First-principles data

## monoclinic Hf₂ZrS₆ (space group Cm)
vdW-DF results
atomic volume: 23.3 Å³/atom

## InGa4P3As2 (space group I-4m2)
GGA-PBEsol results
atomic volume: 22.1 Å³/atom

## KGaSSe (space group R3m)
r2SCAN+D3(BJ) results
atomic volume: 22.4 Å³/atom

## Na2AlI3 (space group Immm)
GGA-PBEsol results
remark: doubtful: it relaxed to a cell whose proportions differ from the given one's by over 8%
atomic volume: 33.4 Å³/atom

## trigonal Co₂Al₂Si (space group P-3m1), +2% strain applied along the [0001] axis
LDA results
atomic volume: 12.5 Å³/atom

## orthorhombic RbCsGaF₅ (space group Pmmm)
PET-MAD-S 1.6 (machine-learned potential) results
atomic volume: 19.9 Å³/atom

## trigonal Sc₂AlN₃ (space group P-3m1)
MACE-MPA-0 (machine-learned potential) results
atomic volume: 10.5 Å³/atom

## MgSiAs2 (space group Pna21)
optB88-vdW results
atomic volume: 24.5 Å³/atom